the reaction Rh(C2H4)2(acac)* → Rh(C2H4)(acac)* + C2H4* on Rh(111) precovered with 10.2 O per nm² (1.57 nm² cell, acac: acetylacetonate) was studied in RPBE//rev-vdW-DF2 (remark: includes a transfer of charge that depends on the cell, and is probably overstated; the reactant is unbound in this method, so this means little), where its forward activation barrier from the adsorbed reactant equals 0.71 eV.
W on Si's site near the interface of pseudomorphic Si0.75Ge0.25 on Si(001) (2.0 Å into the Si from interface 1, at a site bonded to 4 Si) was studied in r²SCAN (remark: one site in one model; shallow levels aren't counted), where its stable charge state q at EF = EV (Si₀.₇₅Ge₀.₂₅) equals 0.00 e and its stable charge state for the Fermi level at the Si₀.₇₅Ge₀.₂₅ conduction band minimum equals -1 e.
Within r²SCAN+rVV10, a single Al adatom on bare rutile TiO2(110) (unreacted with the surface) (remark: this method missed its lab check; an atom lies within the surface; the intact adatom is only metastable; depends on the slab's thickness) is found to have a single-atom adsorption strength relative to the gas-phase atom (higher = more strongly bound) of 5.04 eV.
Ca on the Si site in 3C-SiC in #216 (charge +1, 3 unpaired electrons) was studied in PBEsol (partly with r²SCAN force constants) + T-matrix (remark: not checked against measurements; the defect's scattering is probably a little low; a charged defect's resonance can depend on the cell's size; leaves out scattering by the defect's spin or reorientation; from a small supercell, whose images affect the defect strongly), where its first (lowest) phonon-scattering resonance frequency, from phase shifts, whether sharp or broad equals 3.6 THz.
Within HSE06-D3(BJ) on r²SCAN+rVV10 geometries, single Cl atom on free-standing graphene, divacancy with 4 rim C → N substitutions (at the transition state for passing through) (remark: the spin state depends on the k-mesh) is found to have a total spin magnetic moment of 1 μB.
the gas-phase dissociative ionization e⁻ + ScCl3(NHMe2) → ScCl2(NHMe2)⁺ + Cl + 2 e⁻ was studied in CCSD(T)//ωB97X-D3(BJ) (remark: not checked against measurements), where its 0 K thermochemical limit for the reaction equals 11.42 eV.
The complex formed by Al on the Ga site and a vacancy on the O sublattice in β-Ga₂O₃ in #12 (on the Ga site with 6 O neighbours at a mean 2.00 Å and the O site with 3 Ga neighbours at a mean 1.87 Å, net spin 1 μB at charge +1 and 0 μB at charge 0, in a metastable form at charge +1) was studied in DD-r²SCAN (remark: one charge is never the lowest (negative U); the pair isn't bound at some charges; the host also self-traps holes; such barriers missed their lab check, and real ones can be far lower), where its classical hole-capture energy barrier from the crossing of the configuration-coordinate curves, initial charge 0 equals 0.55 eV and its Eb (Marcus), hole capture, q = 0 equals 0.32 eV.
The reaction 1/2 H2(g) → H(surface) on GaAs(110) surface carrying 8.9 adsorbed hydrogen atoms per nm², with no adsorbates beforehand (1.35 nm² cell) was studied in rev-vdW-DF2//r²SCAN+rVV10 (remark: r2SCAN+rVV10 missed its lab check on metals), where its mean ΔE_rxn from zero up to this coverage equals -0.08 eV and its avg. reaction energy, initial coverage 5.9 nm⁻², final coverage as stated equals -0.13 eV.
Within G0W0@ωB97X-D3(BJ)//ωB97X-D3(BJ), gaseous CHCl2I (name: dichloroiodomethane) is found to have a binding energy of occupied level 1, counted from the highest, with levels of like energy grouped of 10.2 eV, a binding energy of occupied level 2, counted from the highest, with levels of like energy grouped of 11.3 eV, a binding energy of occupied level 3, counted from the highest, with levels of like energy grouped of 11.8 eV, a binding energy of occupied level 4, counted from the highest, with levels of like energy grouped of 12.5 eV, a binding energy of occupied level 5, counted from the highest, with levels of like energy grouped of 15.0 eV and a binding energy of occupied level 6, counted from the highest, with levels of like energy grouped of 15.7 eV.
A surface Al atom (bonded to 3 O, and to Cl of the adsorbate; 0.4 Å above the adsorbate-free surface's top heavy atom; Al-O 1.72 to 1.75 Å, Al-adsorbate Cl 2.28 Å; one of 3 alike) beside the adsorbed product of the step SiCl3* → SiCl2* + Cl* (earlier: Si2Cl6 dissociates at its bond to SiCl3; SiCl3 = trichlorosilyl) on bare α-Al2O3(0001) (coverage 0.73 per nm²) was studied in PBEsol ΔSCF on r²SCAN+rVV10 geometries (remark: its lab check passed, but had no case like this; its calibration, in a metal, may not carry over; the product may have lower forms), where its Al 2p3/2 BE (vs. E_vac of the adsorbate-free surface, one-point calibration to experiment) equals 78.32 eV.
A Ga atom (with a share of the trapped electrons; neighbours O at 1.95, 1.97 and 2.03 Å; nearest metal Zn at 2.41 Å; 1.56 Å from the defect) at an O vacancy (charge 0; the missing O was bonded to 2 Ga and 1 Zn; nearest metals Zn at 1.3 Å, Ga at 1.6 Å, Ga at 2.8 Å, Ga at 3.2 Å and Ga at 3.5 Å) in amorphous Ga-Zn-O with Ga:Zn = 2:1 was studied in LAK ΔSCF on r²SCAN geometries (remark: not checked against measurements; a learned potential made the glass; includes a lasting rearrangement of the glass), where its Ga 2p core-level shift (CLS) from the mean Ga binding energy in the pristine film equals 0.01 eV.
the Ge-Ge bond-breaking attack of OH⁻(aq) on the Ge(GeH₃)(OH)₂-GeH₃ cluster model of germanium (2 further explicit waters, etchant at 1 mol/L, associative path) was studied in ωB97M-V/C-PCM//B3LYP-D4 (remark: this method missed its lab check), where its Gibbs free energy of association of the separated reactants into the reactant complex at 25 °C equals -9.6 kJ/mol, its relative Gibbs energy of TS1 (Ge-O formation, 25 °C, separated reactants taken as zero) equals 15.9 kJ/mol, its free energy of intermediate 1 (adduct) at 25 °C with respect to the separated reactants equals 0.7 kJ/mol, its Gibbs free energy ΔG at 25 °C of the second transition state, in which the Ge–Ge bond breaks, referenced to infinitely separated reactants equals 19.4 kJ/mol, its Gibbs free energy change at 25 °C from the separated reactants to the second intermediate, with the bond broken and a new group bonded to the central atom equals 20.4 kJ/mol and its ΔG(separated reactants → H-transfer TS3) at 25 °C equals 41.3 kJ/mol.
Within B3LYP-D4/C-PCM, the intermediate in the aqueous cleavage of the Si-Br bond of Si(SiH3)3-Br (a cluster model of silicon after a halogen's etch) by water (1 further explicit water, in pure water, associative path; at this point: adduct) is found to have an internuclear distance of the scissile Si–Br bond to the leaving group of 2.679 Å, a new-bond length d(Si–O) of 1.986 Å and an angle of the new bond relative to the bond to the leaving group of 178 °.
An O atom (neighbours Ga at 1.86 Å (which has 5 O), In at 2.10 Å (5 O), In at 2.10 Å (5 O); 2.57 Å from the defect) at an O vacancy (charge 0; the missing O was bonded to 3 In and 1 Zn; nearest metals In at 1.4 Å, In at 2.0 Å, In at 2.7 Å, Zn at 2.7 Å and Ga at 3.1 Å) in non-crystalline InGaZnO₄ formed by cooling at 3 kelvin per picosecond (1 eV broadening, energy scale calibrated to ZnO's measured peak) was studied in r²SCAN with half a core hole (remark: such values missed their lab check; a learned potential made the glass; it may ionize in a larger cell), where its O K-edge onset energy (σ = 0.25 Mb) equals 531.19 eV, its center of mass of the O K-edge XAS spectrum between 528 and 548 eV equals 538.69 eV, its photon energy of the 1st of 4 absorption maxima at the oxygen K edge equals 532.6 eV, its O K-edge NEXAFS peak energy (2nd peak out of 4) equals 536.9 eV, its E_peak (O K-edge absorption, peak 3 of 4) equals 539.3 eV and its O K-edge XANES peak energy (peak 4 of 4) equals 546.0 eV.
Within r²SCAN-D4/SMD//B3LYP-D4, the aqueous-phase reaction of HF₂⁻ with SiH(SiH₃)₂-SiH₃ (Si cluster model) that breaks the Si-Si bond (4 further explicit waters, etchant at 1 mol/L, an alternative to the lowest path found, associative path) (remark: this method missed its lab check; rough, as a constrained structure stands in for a saddle) is found to have a Gibbs free energy of activation ΔG‡ at 25 °C for the greatest climb from the reactants or any previously reached minimum of 125.3 kJ/mol.
One impact of a neutral 25 eV H atom on amorphous SiO₂ covered with Si-CH₃ at 4.1 per 100 Å² (incident along the normal, aimed at a point 0.1 Å from the highest Si atom, on a line that passes 1.28 Å from H 1.7 Å above the top and 1.40 Å from C 0.8 Å above the top, slab at 0 K, depths below the host's highest atom, negative above it) was studied in r²SCAN molecular dynamics (remark: the pseudopotentials make the closest collision's repulsion too low; one trajectory, not a mean; a learned potential made the glass), where its E_kin,slab(t = 52.4 fs) equals 1.53 eV.
An O atom (bonded to 1 In and 3 Zn; 3.62 Å from the defect) at an O vacancy (charge +2; the missing O was bonded to 1 In and 3 Zn; nearest metals Zn at 2.2 Å, In at 2.3 Å, Zn at 2.3 Å, Zn at 2.5 Å and Zn at 3.3 Å) in amorphous In-Zn oxide (In:Zn = 1:5) was studied in LAK on r²SCAN geometries (remark: such values missed their lab check; a learned potential made the glass), where its ¹⁷O quadrupolar coupling constant C_Q equals 3.30 MHz.
an unsupported 8-cation-layer HfO₂ (100) slab cleaved from the tetragonal P42/nmc phase (indexed on a 3.6 × 3.6 × 5.2 Å cell, with 1 × (O replaced by 2 F) on each face per 37 Å² cell) was studied in r²SCAN+rVV10 (remark: not checked against measurements; it may have no barrier to the lower form; only metastable), where its mean F–cation distance for F atoms bonded to 1 cation at the surface equals 1.91 Å, its mean q_Bader of surface F bound to 1 cation equals -0.69 e, its mean surface M–(μ_2-F) bond distance equals 2.20 Å, its Bader partial charge averaged over surface fluorine atoms bridging 2 cations equals -0.78 e, its mean surface M–(μ_3-O) bond distance equals 2.09 Å and its Bader partial charge averaged over surface oxygen atoms bridging 3 cations equals -1.29 e.
the InCl₃···SiHCl reactant complex on the gas-phase insertion pathway to In(SiHCl₂)Cl₂ (singlet) was studied in r²SCAN-D4//ωB97X-D3(BJ) (remark: not checked against measurements), where its ΔH_298 with respect to the isolated reactants equals -106.6 kJ/mol.
Within r²SCAN, an O atom (of a hydroxyl; neighbours Zn at 1.99 Å (which has 4 O), In at 2.23 Å (6 O), In at 2.35 Å (5 O); H at 0.980 Å; 0.98 Å from the defect) at interstitial H (charge -1; as a hydroxyl; nearest metals Zn at 2.2 Å, Zn at 2.2 Å, Zn at 2.6 Å, In at 2.7 Å and In at 2.9 Å) in amorphous In-Zn-O with In:Zn = 1:2 (remark: such values missed their lab check; a learned potential made the glass; it may ionize in a larger cell; metals trap two of the electrons, and in HSE06 such forms are almost never as stable as charge +1) is found to have a ¹⁷O quadrupolar coupling constant C_Q of -5.57 MHz and an electric-field-gradient (EFG) asymmetry η of 0.24.
Within RPBE//rev-vdW-DF2, the dissociation step *CH₃C(C)(CH₂)NH₂ → *CH₃C(CH₂)NH₂ + *C on the (111) facet of Pt is found to have a forward activation barrier from the adsorbed reactant of 0.43 eV.
Y replacing Zn at the 180° (213̄0) DW in wurtzite-phase ZnO (an IDB* with a kink every 2½ cells, whose step moves those kinks, charge +1, one defect per 89 Å² of wall) was studied in r²SCAN+rVV10 (remark: not checked against measurements), where its Eb of the pristine domain wall (same wall area) equals 0.491 eV.
Re on the Ga site in CuAu-type InGaAs₂ (net spin 1 μB at charge +1 and 0 μB at charge 0) was studied in r²SCAN (remark: one charge would lose its carrier to a band; such values missed their lab check), where its Franck–Condon energy EFC in final charge state +1, from the ground-state geometry of initial charge state 0 equals 0.06 eV, its S (q = +1, from the q = 0 geometry) equals 3.1, its effective phonon energy ħΩ in charge state +1, along the +1/0 configuration coordinate equals 18 meV, its Franck–Condon energy EFC in final charge state 0, from the ground-state geometry of initial charge state +1 equals 0.06 eV, its S (q = 0, from the q = +1 geometry) equals 3.1 and its effective phonon energy ħΩ in charge state 0, along the +1/0 configuration coordinate equals 18 meV.
Within PBEsol ΔSCF on r²SCAN+rVV10 geometries, a Ta atom (in C10H29N5Ta; bonded to 5 N, and to N of the surface) of reacted Ta(NMe2)5 (split into C8H23N4Ta (on N and Si), H (on N) and C2H6N (on Si)) on clean β-Si₃N₄(0001) slab (coverage 0.67 per nm²) (remark: not checked against measurements; the surface is metastable, as it has a lower form; other products may be lower; less sure for a transition metal in a compound) is found to have a Ta 4f7/2 core-level binding-energy shift relative to Ta with 5 N neighbours in gaseous PDMAT of 1.95 eV.